PdAsP (space group P-1) | HSE06, on the structure from r2SCAN+rVV10 | high-frequency dielectric constant (HSE06): 16.95
zincblende palladium monohydride | isotropic Eliashberg theory in r2SCAN | T<sub>c</sub> (iso. Eliashberg, r2SCAN): 0.2 K [experiment: PdH (NaCl type, Fm-3m): superconducting temperature = 9 K]
BeB<sub>2</sub>C<sub>2</sub> (space group Pmm2, orthorhombic) | r2SCAN meta-GGA | magnetic moment per atom: 0.0 μB per atom
Ti<sub>2</sub>O<sub>3</sub>F<sub>2</sub> (space group Cm, monoclinic) | vdW-DF3-opt2 | crystallographic density D<sub>x</sub>: 3.30 g/cm^3 | energy above the lowest-energy combination of other phases: 86 meV/atom
tetragonal spinel lithium zinc niobate | G0W0 with spin-orbit coupling | calculated energy band gap: 5.0 eV
Nb<sub>2</sub>MoSi<sub>2</sub> (space group P4/mbm, tetragonal) | r2SCAN meta-GGA | energy above the lowest-energy combination of other phases: 36 meV/atom
Ag2GaSe2I (space group Cc) | r2SCAN+rVV10 | electron DOS mass: 0.20 m_0 | electron effective mass in the lightest direction: 0.16 m_0 | heaviest principal electron mass: 0.23 m_0 | vertical energy gap from the conduction band edge to the next band up: 1.63 eV | density of states effective mass of holes m<sub>dh</sub>: 1.11 m_0 | effective hole mass m<sub>h</sub>* along the direction of smallest mass: 0.49 m_0
Lu<sub>2</sub>RuZn (space group Fm-3m, cubic) | isotropic Eliashberg theory in r2SCAN | T<sub>c</sub> (iso. Eliashberg, r2SCAN): 0.0 K
BN9 (space group R3) | HSE06 hybrid DFT | calculated energy band gap: 5.0 eV
Pd<sub>5</sub>Hg<sub>3</sub> (space group Cmmm, orthorhombic) | r2SCAN+rVV10 | cell volume per atom: 17 Å³/atom
K<sub>2</sub>CdO<sub>2</sub> (space group Pbcn, orthorhombic) | r2SCAN meta-GGA | mean refractive index change per unit pressure: 0.93 10⁻³ per GPa | stress-optical constant C<sub>max</sub>: 7.34 per TPa | maximum acousto-optical figure of merit n⁶p²/(ρv³) for longitudinal sound waves: 2.15 10⁻¹⁵ s³/kg | largest Brillouin scattering figure of merit n⁷p²/ρv: 12.8 10⁻⁹ m² s/kg
Cs<sub>2</sub>BiReO<sub>6</sub> (space group P-1, triclinic) | r2SCAN meta-GGA | cell volume per atom: 23 Å³/atom